[HSE06 (partly with r2SCAN force constants) + T-matrix and Boltzmann transport] IGZO (ZnInGaO4) in R3m, no. 160, Na at the Zn position, single-mode RTA at T = 300 K, ordered approximant, net defect charge -1 e, 1×10²⁶ defects/m³, e-ph scattering omitted (remark: the same calculation in r2SCAN missed its lab check on dopants that give free carriers; the defect's scattering is probably a little low; the change in the bonds probably reaches beyond the atoms calculated; the real, disordered material conducts heat much less well): phonon mean free path at 50% cumulative thermal conductivity = 160 nm